## Si2Cl6 adsorbate on Si-terminated TaSi2(10-12) bearing 7.9 Cl atoms nm⁻², slab area 1.53 × 10⁻¹⁴ cm² per cell
rev-vdW-DF2 results
remark: the surface itself rearranges; the layer rearranges into a lower form than its reference; an adsorbed state may be short-lived; may include a further rebuilding of the surface
adsorbate Cl–Si bond length: 2.05 Å
silicon–silicon bond length in the adsorbate: 2.34 Å